Calculated properties

Task: estimate the HSE06-D3//r2SCAN+rVV10 result for atomic N adsorbed on bare α-MoO3(010) (coverage 0.77 per nm²) (remark: not checked against measurements; at best metastable, as a reacted form is lower in r2SCAN+rVV10; a bond of the surface opens).
Answer: E_ads (negative for stable adsorption) -2.16 eV and E(adsorbate/surface) − E(surface) − ½E(N2) 2.74 eV

Q: What does B2GP-PLYP-D3(BJ)//ωB97X-D3(BJ) give for gaseous RhCp(CO)2 (name: dicarbonyl(cyclopentadienyl)rhodium) (remark: not checked against measurements)?
A: The vertical ionization energy is 7.67 eV, the adiabatic ionization energy is 7.54 eV, the electron affinity (adiabatic) is 0.64 eV and the anion vertical electron detachment energy (VEDE) is 1.48 eV.

Q: What does rev-vdW-DF2//r2SCAN+rVV10 give for Si3H8 adsorbed on unpassivated, adsorbate-free p(2x2) Si(100) with asymmetric surface dimers (slab cell with a surface area of 1.18 nm²) (remark: this method missed its lab check on desorption)?
A: The molecular adsorption energy, E(surface + molecule) − E(surface) − E(molecule) is -0.78 eV.

Q: What does ωB97X-D3(BJ) give for gaseous TaCl(OH)⁺ (triplet, cation of: chloro(hydroxo)tantalum)?
A: The Hirshfeld charge on Ta is 0.98 e, the Hirshfeld charge on Cl is 0.00 e, the Hirshfeld charge of the hydroxo ligand is 0.02 e, the Hirshfeld spin on Ta is 1.93, the Hirshfeld spin on Cl is 0.05 and the integrated spin density on the OH ligand (Hirshfeld partitioning) is 0.02.

Task: estimate the r2SCAN molecular dynamics result for one impact of a neutral 15 eV He atom on clean W(100) (incident along the normal, on a line that passes 1.18 Å from W at the top and 1.79 Å from W at the top, slab at 0 K) (remark: not checked against measurements; one trajectory, not a mean).
Answer: number of ruptured substrate bonds in the final configuration 0.00

Task: estimate the DFT-PBEsol result for a (221)-oriented surface of copper (space group Fm-3m, #225) (unreconstructed (111) vicinal) (remark: not checked against measurements).
Answer: vacuum work function 4.64 eV
In experiments on Cu (Fm-3m), the work function is 4.59 eV.

Q: What does DFT-r2SCAN give for a Ga atom (neighbours O at 1.82, 1.86, 1.88 and 1.88 Å; nearest metal Ga at 2.82 Å; 4.3 Å from the defect) at an O vacancy (charge +1; the missing O was bonded to 1 In and 3 Ga; nearest metals Ga at 1.8 Å, Ga at 2.1 Å, Ga at 2.5 Å, In at 2.5 Å and Ga at 3.2 Å) in In-Ga-Zn oxide (amorphous, 1:4:1 metal atomic ratio) (remark: a learned potential made the glass; this form is never the stable one in HSE06)?
A: The integrated s spin density within the atom's PAW sphere is 0.001 electrons, the p-projected spin density integrated over the atomic PAW sphere is 0.001 electrons and the d spin density integrated over the atom's PAW sphere is 0.001 electrons.

Q: What does ωB97X-D3(BJ) give for gaseous RuH(CO) (name: carbonylhydridoruthenium)?
A: The zero-point energy is 0.395 eV.

Q: What does transition-state theory with Eckart tunneling on ωB97M-V//ωB97X-D3(BJ) give for the ligand redistribution MoCl4(g) + Zn(C2H5)2(g) → Mo(C2H5)Cl3(g) + Zn(C2H5)Cl(g) (remark: not checked against measurements; a lower saddle may exist; overstated, as the saddle lies below the reactants)?
A: The log10 of the bimolecular rate constant in cm³/(molecule·s) at 100 °C (high-pressure limit) is -14.6, the log10 of the bimolecular rate constant in cm³/(molecule·s) at 200 °C (high-pressure limit) is -14.8, the log10 of the bimolecular rate constant in cm³/(molecule·s) at 300 °C (high-pressure limit) is -14.9 and the log10 of the bimolecular rate constant in cm³/(molecule·s) at 400 °C (high-pressure limit) is -14.9.

Task: estimate the ωB97X-D3(BJ) result for the transition state for the protolysis reaction TiBr4 + HN(CH3)2 → Ti(N(CH3)2)Br3 + HBr in the gas phase (singlet PES).
Answer: imaginary-mode wavenumber (magnitude) 778 cm-1 and Hirshfeld charge of the first reactant fragment -0.20 e

Q: What does ωB97M-V//ωB97X-D3(BJ) give for the gas-phase ion-pair formation e⁻ + SnF2Br2 → SnF2Br⁺ + Br⁻ + e⁻ (remark: not checked against measurements)?
A: The E_th (thermochemical, 0 K) is 9.00 eV.

Task: estimate the PBEsol on HSE06+D3(BJ) geometries result for the model's 6 Al atoms bonded to six O in the amorphous Al2O3 in a stack of monolayer WSe2 capped with amorphous Al2O3 (remark: atoms' shifts narrowly missed their lab check; one small model of the interface; the frozen core made Al's shifts 12% off in test molecules).
Answer: average initial-state aluminum 2p core-level binding energy shift with respect to the mean line position within the amorphous Al2O3 0.22 eV, lower end of the range of initial-state Al 2p binding energy shifts from the average line inside the amorphous Al2O3 -0.26 eV and maximum initial-state Al 2p core-level shift relative to the mean line inside the amorphous Al2O3 0.80 eV